Cu on the Fe site in FeLiP (space group P4/nmm, tetragonal) (1 in 8) was studied in DFT (PBEsol), where its a-axis length equals 3.665 Å, its c lattice constant equals 5.875 Å, its ⟨dNN⟩ (dopant site, 4-fold coordination) equals 2.310 Å and its relative change in volume per atom equals 0.416 %.
Within DFT (PBEsol), Nb2Si6V (space group C222, orthorhombic) is found to have an a-axis length of 4.676 Å, a b-axis length of 8.187 Å, a c lattice constant of 6.487 Å, a ρ_calc of 5.420 g/cm^3, a mean distance to the closest neighbouring atom of 2.518 Å and a minimum interatomic distance of 2.499 Å.
Within DFT (PBE), CoPd (space group C2/m, monoclinic) is found to have an a-axis length of 8.945 Å, a b-axis length of 2.681 Å, a c lattice constant of 4.571 Å, a ρ_calc of 10.29 g/cm^3, a mean distance to the closest neighbouring atom of 2.539 Å and a conventional unit cell angle β of 103.3 °.
Within DFT (PBEsol), MoSi6VW (space group Fmm2, orthorhombic) is found to have an a-axis length of 4.486 Å, a b-axis length of 7.798 Å, a c lattice constant of 13.44 Å, a ρ_calc of 7.051 g/cm^3, a mean distance to the closest neighbouring atom of 2.566 Å and a minimum interatomic distance of 2.555 Å.
Within PBE+D3(BJ), Cl substituting for S (site 1 of 2) in ReSSe (space group P-1) (25% Cl) is found to have an a-axis length of 6.509 Å, a b-axis length of 6.595 Å, a c lattice constant of 6.985 Å, a ⟨dNN⟩ (dopant site, 3-fold coordination) of 2.615 Å and a relative change in volume per atom of 1.950 %.
ordered Sc0.6Al0.4N (space group Immm, orthorhombic) was studied in DFT (PBE), where its a-axis length equals 3.055 Å, its b-axis length equals 4.427 Å, its c lattice constant equals 15.27 Å, its ρ_calc equals 4.162 g/cm^3, its mean distance to the closest neighbouring atom equals 2.121 Å and its minimum interatomic distance equals 2.046 Å.
Within DFT (PBE), TaNb2VC3 (space group R3m) is found to have an a-axis length of 3.107 Å and a c lattice constant of 29.89 Å.
Within DFT (PBEsol), As substituting for Ge (site 3 of 4) in Ge2Si5 (space group Cm) (25% As) is found to have an a-axis length of 12.91 Å, a b-axis length of 3.919 Å, a c lattice constant of 11.54 Å, a ⟨dNN⟩ (dopant site, 4-fold coordination) of 2.422 Å and a relative change in volume per atom of -0.436 %.
Within DFT-LDA, Bi on the Os site in double perovskite Ba2LiO6Os (1 in 4) is found to have an a-axis length of 8.057 Å, a ⟨dNN⟩ (dopant site, 6-fold coordination) of 2.087 Å and a relative change in volume per atom of 2.966 %.
Within DFT (PBE), Pd on the Ni site in NiPtSi2 (space group Pmn21, orthorhombic) (1 in 8) is found to have an a-axis length of 3.530 Å, a b-axis length of 5.425 Å, a c lattice constant of 5.871 Å, a ⟨dNN⟩ (dopant site, 10-fold coordination) of 2.667 Å and a relative change in volume per atom of 1.231 %.
Within DFT (PBE), O on the N site (next to 3 Mo and 3 W) in MoN3W2 (space group Pmn21, orthorhombic) (8.33% O) is found to have an a-axis length of 2.871 Å, a b-axis length of 8.726 Å, a c lattice constant of 4.995 Å, a ⟨dNN⟩ (dopant site, 6-fold coordination) of 2.317 Å and a relative change in volume per atom of 1.534 %.
Within r2SCAN meta-GGA, N on the C site (site 3 of 5) in C5Si4Ta (space group P3m1, trigonal) (1 in 20) is found to have an a-axis length of 3.122 Å, a c lattice constant of 13.12 Å, a ⟨dNN⟩ (dopant site, 4-fold coordination) of 1.976 Å and a relative change in volume per atom of -0.590 %.
Within DFT (PBEsol), Cl on the Se site in ordered Sn0.5Si0.5SSe (space group C2, monoclinic) (25% Cl) is found to have an a-axis length of 8.368 Å, a b-axis length of 8.888 Å, a c lattice constant of 5.729 Å, a ⟨dNN⟩ (dopant site, 2-fold coordination) of 2.602 Å and a relative change in volume per atom of 3.746 %.
Within DFT (PBEsol), a (100) thin film of NbO4W (about 10 Å thick ({110} on the underlying tetragonal axes)) is found to have an a-axis length of 2.763 Å, a b-axis length of 7.036 Å, a mean distance to the closest neighbouring atom of 1.958 Å and a distance between the outermost atomic planes of 9.842 Å.
B on the Si site (site 2 of 2) in ordered Hf0.5Zr0.5SiO4 (space group I-4m2, tetragonal) (25% B) was studied in DFT (PBE), where its a-axis length equals 6.622 Å, its c lattice constant equals 5.920 Å, its ⟨dNN⟩ (dopant site, 4-fold coordination) equals 1.494 Å and its relative change in volume per atom equals -2.427 %.
Within r2SCAN meta-GGA, Mn substituting for Y in YF3 (space group Pm-3m) (1 in 8) is found to have an a-axis length of 4.296 Å, a ⟨dNN⟩ (dopant site, 6-fold coordination) of 1.998 Å and a relative change in volume per atom of -3.697 %.